Calculated properties

With r²SCAN, we obtain for RbMn4O8 (C2/m) a largest local moment of 2.72 μB, a saturation magnetic polarisation J$_s$ of 0.00 T, a magnitude of the spin polarisation of the Fermi-level density of states of 0.00 % and an energy change from FM to the most stable non-FM ordering of -9 meV per magnetic atom.
With r²SCAN, we obtain for ZrPd2 (I4/mmm) an E$_{form}$ of -0.79 eV per atom.
Calculations on La$_3$CO$_2$ (Immm) with r²SCAN yield a K$_0$ of 117 GPa.
Calculations on Dy$_2$Re$_2$Si$_2$B (C2/m) with r²SCAN (remark: 4f moments left out) yield a total magnetic moment per atom of 0.00 Bohr magnetons per atom.
With r²SCAN, we obtain for the (10$\bar{1}$0) face of Tc$_3$Co (P6$_3$/mmc) a surface formation energy of 2.72 J/m².
With the study of doping limits (r2SCAN+rVV10, against HSE06's band edges), we obtain for Zn$_2$Sn$_2$SbP$_3$ (C2) an n-type doping limit (E$_{CBM}$ − E$_F$) of 0.20 eV and a p-type Fermi level limit above E$_v$ of -0.23 eV.
With r2SCAN+rVV10, we obtain for Zr$_2$Ga$_3$ (Fdd2) a shear modulus of 78 GPa and an elastic modulus of 193 GPa.
Calculations on a neutral S vacancy in K3SbS4 (Cmc21) (S-rich) with r²SCAN yield a ΔE$_f$ of 0.99 eV.
Calculations on Cu$_5$FeO$_8$ (F$\bar{4}$3m) with r2SCAN+U yield a largest local moment of 3.71 μB, a saturation magnetic polarisation J$_s$ of 0.25 T and an energy change from FM to the most stable non-FM ordering of -89 meV per magnetic atom.
Calculations on Zr$_2$CoNi (Fm$\bar{3}$m) with r²SCAN yield a shear modulus of 48 GPa and an elastic modulus of 129 GPa.
Calculations on the (0001) face of Li$_3$Mg$_5$PbBi$_3$ (R3m) with r²SCAN (remark: may be polar) yield a surface formation energy of 0.44 J/m².
With r²SCAN, we obtain for WAl$_6$Ge (Pm$\bar{3}$) a K$_0$ of 125 GPa.